{"formula": "Ti6NbZn", "sg": "P4/mmm", "xc": "DFT (r2SCAN)", "maximum integrated spin magnetization within an atomic sphere [μB]": 0.99}
{"formula": "VFePd4", "sg": "P4/mmm, no. 123", "xc": "DFT (r2SCAN)", "maximum integrated spin magnetization within an atomic sphere [μB]": 3.35}
{"formula": "Ba3Te", "sg": "R-3m, no. 166", "xc": "r2SCAN+rVV10", "maximum integrated spin magnetization within an atomic sphere [μB]": 0.06}
{"formula": "K2Ce2US6", "sg": "C2/m, no. 12", "xc": "r2SCAN+rVV10", "maximum integrated spin magnetization within an atomic sphere [μB]": 1.92}
{"formula": "MgMnRh2", "sg": "P4/mmm, no. 123", "xc": "DFT (r2SCAN)", "maximum integrated spin magnetization within an atomic sphere [μB]": 3.84}
{"formula": "RbAgBiBr6", "sg": "C2, no. 5", "xc": "r2SCAN+rVV10", "maximum integrated spin magnetization within an atomic sphere [μB]": 0.32}
{"formula": "Ba2ScSb2", "sg": "Ibam, no. 72", "xc": "r2SCAN+rVV10", "maximum integrated spin magnetization within an atomic sphere [μB]": 0.44}
{"formula": "Cs2PaI4Br2", "sg": "C2/m", "xc": "r2SCAN+rVV10", "maximum integrated spin magnetization within an atomic sphere [μB]": 0.98}